First-principles data

## gas-phase bond fission of CHClBrI yielding CClBrI + H
PBE0-D3(BJ)//ωB97X-D3(BJ) results
remark: not checked against measurements
bond dissociation energy at 0 K: 3.73 eV

## the gas-phase dissociation AlOBr → AlBr + O
PBE0-D3(BJ)//ωB97X-D3(BJ) results
remark: not checked against measurements
bond dissociation energy at 0 K: 4.18 eV

## the gas-phase dissociation W(CO)(N2) → W(N2) + CO
PBE0-D3(BJ)//ωB97X-D3(BJ) results
remark: not checked against measurements; includes a large, rough spin-orbit shift; a ground state's spin is unsure
bond dissociation energy at 0 K: 1.82 eV

## the gas-phase dissociation SeHI → SeI + H
ωB97M-V//ωB97X-D3(BJ) results
remark: not checked against measurements
bond dissociation energy at 0 K: 2.93 eV

## gas-phase bond fission of RuF(OH) yielding Ru(OH) + F
B2GP-PLYP-D3(BJ)//ωB97X-D3(BJ) results
remark: not checked against measurements
bond dissociation energy at 0 K: 5.12 eV

## gas-phase bond fission of CoHCl yielding CoH + Cl
CCSD(T)//ωB97X-D3(BJ) results
remark: not checked against measurements; spin-contaminated
bond dissociation energy at 0 K: 4.10 eV

## gas-phase bond fission of GaOI yielding GaI + O
ωB97M-V//ωB97X-D3(BJ) results
remark: not checked against measurements
bond dissociation energy at 0 K: 3.05 eV

## gas-phase TaCl5(PH3) fragmentation yielding TaCl5 and PH3
ωB97M-V//ωB97X-D3(BJ) results
remark: not checked against measurements
bond dissociation energy at 0 K: 0.61 eV

## gas-phase InH3(OH2) fragmentation yielding InH3 and H2O
B2GP-PLYP-D3(BJ)//ωB97X-D3(BJ) results
remark: not checked against measurements
bond dissociation energy at 0 K: 0.42 eV

## gas-phase Ru(CO)2(PH3) fragmentation yielding Ru(CO)2 and PH3
r2SCAN-D4//ωB97X-D3(BJ) results
remark: not checked against measurements
bond dissociation energy at 0 K: 1.44 eV

## gas-phase dissociation MoCl5(NHMe) → MoCl5 + NHMe
PBE0-D3(BJ)//ωB97X-D3(BJ) results
remark: not checked against measurements
bond dissociation energy at 0 K: 1.40 eV

## gas-phase dissociation AlMe(NMe2) → AlMe + NMe2
CCSD(T)//ωB97X-D3(BJ) results
remark: not checked against measurements
bond dissociation energy at 0 K: 2.40 eV

## the gas-phase dissociation AlEt3 → AlEt2 + C2H5
PBE0-D3(BJ)//ωB97X-D3(BJ) results
remark: not checked against measurements
bond dissociation energy at 0 K: 3.08 eV

## gas-phase bond fission of RhOI2 yielding RhI2 + O
PBE0-D3(BJ)//ωB97X-D3(BJ) results
remark: not checked against measurements; a ground state's spin is unsure
bond dissociation energy at 0 K: 3.53 eV

## the gas-phase dissociation SnH2Me → SnH2 + CH3
ωB97M-V//ωB97X-D3(BJ) results
remark: not checked against measurements
bond dissociation energy at 0 K: 1.73 eV

## the gas-phase dissociation ZnEt(NCO) → Zn(NCO) + C2H5
CCSD(T)//ωB97X-D3(BJ) results
remark: not checked against measurements
bond dissociation energy at 0 K: 3.20 eV

## gas-phase dissociation 4-CF3C6H4NH2 → C7H6F2N (SMILES Nc1ccc([C](F)F)cc1) + F, parent molecule: 4-(trifluoromethyl)aniline
r2SCAN-D4//ωB97X-D3(BJ) results
remark: not checked against measurements
bond dissociation energy at 0 K: 4.91 eV

## gas-phase dissociation SiMe3(OEt) → SiMe2(OEt) + CH3
r2SCAN-D4//ωB97X-D3(BJ) results
remark: not checked against measurements
bond dissociation energy at 0 K: 3.66 eV

## gas-phase bond fission of ZrCl(OH)3 yielding Zr(OH)3 + Cl
B2GP-PLYP-D3(BJ)//ωB97X-D3(BJ) results
remark: not checked against measurements
bond dissociation energy at 0 K: 5.15 eV

## gas-phase dissociation AsH2(OMe) → AsH(OMe) + H
PBE0-D3(BJ)//ωB97X-D3(BJ) results
remark: not checked against measurements
bond dissociation energy at 0 K: 2.86 eV

## the gas-phase dissociation Si(CF3)F2 → SiF2 + CF3
ωB97M-V//ωB97X-D3(BJ) results
remark: not checked against measurements
bond dissociation energy at 0 K: 1.30 eV

## gas-phase dissociation Hf(OiPr)4 → Hf(OiPr)3 + OiPr
B2GP-PLYP-D3(BJ)//ωB97X-D3(BJ) results
remark: not checked against measurements
bond dissociation energy at 0 K: 5.29 eV

## gas-phase ReO3(NH2) fragmentation yielding ReO3 and NH2
r2SCAN-D4//ωB97X-D3(BJ) results
remark: not checked against measurements
bond dissociation energy at 0 K: 4.04 eV

## gas-phase dissociation SiCpMe3 → SiMe3 + Cp
B2GP-PLYP-D3(BJ)//ωB97X-D3(BJ) results
remark: not checked against measurements
bond dissociation energy at 0 K: 3.26 eV